Simulation summary

formula & space group & system & theory & conduction band minimum below the vacuum level [eV] \\
\hline
(010) orthorhombic Al$_3$P$_2$As surface & Imm2 & 11.8 Å film & WC & 4.48 \\